{"compound": "Al7Ni", "space_group": "Fm-3m", "system": "Sn_{Al} (next to 12 Al), 1 in 28", "method": "PET-OMat-S (machine-learned potential)", "substitutional energy [eV]": 1.19}
{"compound": "(110) Ni2PdPt2Fe5 surface", "space_group": "Pmmm", "system": "4.3 Å film", "method": "HSE12s", "remark": "doubtful: it includes the strain energy of another functional's geometry", "E_surf [J/m^2]": 1.52}
{"compound": "Bi2O2BrI", "system": "neutral I-on-Br antisite in a sheet, 24-atom cell, from the pure elements", "method": "r²SCAN+D4", "defect formation enthalpy ΔH_f [eV]": 0.46}
{"compound": "Fe2Co3Pt4", "space_group": "C2/m", "method": "PBEsol+DMFT", "max. long-lived d moment (PM state) [Bohr magnetons]": 2.549, "largest instantaneous d-shell moment m_inst [Bohr magnetons]": 2.795}
{"compound": "Ir16NiPt", "space_group": "C2/m", "method": "DFT-r2SCAN", "mean interatomic distance between platinum and its 12 nearest neighbouring atoms [Å]": 2.739, "mean interatomic distance between nickel and its 12 nearest neighbouring atoms [Å]": 2.709}
{"compound": "VTa5CN5", "space_group": "P3m1", "method": "PBEsol+DMFT", "max. long-lived d moment (PM state) [Bohr magnetons]": 0.000, "largest instantaneous d-shell moment m_inst [Bohr magnetons]": 1.690}
{"compound": "Ti4MoC5", "space_group": "R-3m", "method": "DFT (LDA)", "remark": "doubtful: it includes the strain energy of another functional's geometry", "ΔH_f [eV per atom]": -0.76}
{"compound": "Ti5Fe4Rh", "space_group": "P4/mmm", "system": "(110) surface, 8.3 Å film", "method": "DFT-PBEsol", "vacuum work function [eV]": 4.53}
{"compound": "Cr2Sr3O8", "space_group": "R-3m", "system": "Va_{Cr}^0, 26-atom cell", "method": "DFT-r2SCAN", "remark": "doubtful: the cell, or its vacuum, may be too small for this result", "mean outward displacement of first-shell atoms from the defect site [Å]": 0.284, "maximum change in position of a host atom [Å]": 0.325}
{"compound": "Y6C2N", "space_group": "C2/m", "system": "(010) surface, 7.1 Å film", "method": "DFT (LDA)", "computed energy band gap [eV]": 0.00}
{"compound": "Al2CuNi", "space_group": "Cm", "system": "Ni_{Al}^0 (next to 9 Al and 3 Ni), 36-atom cell", "method": "SOGGA", "mean density of states in a window of roughly ±0.4 eV centred on E_F [states/eV per atom]": 0.565}
{"compound": "YPd2Ga", "system": "(100) film, about 7 Å thick", "method": "DFT-r2SCAN", "mean density of states in a window of roughly ±0.2 eV centred on E_F [states/eV per atom]": 0.593}
{"compound": "GaAuS2", "space_group": "Ibam", "method": "PET-OMat-S+D3(BJ) (machine-learned potential)", "Hill shear modulus [GPa]": 16.67, "Hill-averaged Young's modulus [GPa]": 42.28, "maximum zone-centre phonon frequency ω_max of the modelled cell [cm⁻¹]": 380.4, "isotropic Poisson ratio (VRH)": 0.268}
{"compound": "Ti2NbHf2C5", "space_group": "R-3m", "system": "vanadium atom occupying a titanium lattice site, 1 in 8", "method": "DFT-HSE06", "mean density of states in a window of roughly ±0.4 eV centred on E_F [states/eV per atom]": 0.180}
{"compound": "CoSi4", "space_group": "P3121", "system": "As_{Si} (site 2 of 3), 1 in 24", "method": "DFT-r2SCAN", "unit cell dimension a [Å]": 5.747, "lattice parameter c [Å]": 7.228, "doped-site bond distance d_avg, averaged over the 7 nearest neighbours [Å]": 2.582, "per-atom volume change ΔV/V_0 [%]": 0.878}
{"compound": "PdPtTi2", "space_group": "Cmmm", "system": "O_{i}^0, 32-atom cell, from the pure elements", "method": "DFT-r2SCAN", "defect formation enthalpy ΔH_f [eV]": -3.41}
{"compound": "gamma-CuTi-type AgTi", "system": "Zr_{Ti}, 1 in 16", "method": "DFT-r2SCAN", "substitutional energy [eV]": 0.15}
{"compound": "HgS", "space_group": "P42/mnm", "system": "(100) surface, 14.3 Å film", "method": "DFT-r2SCAN", "average nearest-neighbour interatomic distance [Å]": 2.500, "distance between the top and bottom atomic planes of the slab [Å]": 11.73, "minimum interatomic distance [Å]": 2.448}
{"compound": "(010) Ga3InN3As surface", "space_group": "Cm", "system": "5.2 Å film", "method": "optB88-vdW", "computed energy band gap [eV]": 0.55}
{"compound": "(010) MgCa2O3 surface", "space_group": "Immm", "system": "11.6 Å film", "method": "DFT-PBEsol", "IP [eV]": 4.34}
{"compound": "Bi6Ca8Sr", "space_group": "R-3", "method": "DFT-HSE06", "CBM effective mass [m0]": 0.11}
{"compound": "Li2K2SSe", "space_group": "P4mm", "system": "Va_{K}^0 (14-fold site), 24-atom cell, from the pure elements", "method": "PET-OMat-S+D3(BJ) (machine-learned potential)", "defect formation enthalpy ΔH_f [eV]": 2.59}
{"compound": "ScLaGeO5", "space_group": "C2/c", "method": "DFT-PBEsol", "computed maximum gap around the Fermi energy [eV]": 3.822, "computed highest occupied to lowest unoccupied eigenvalue gap [eV]": 3.822}
{"compound": "(10-10) HgCd2O3 surface", "space_group": "R-3m", "system": "5.9 Å film", "method": "DFT-PBEsol", "IP [eV]": 5.14}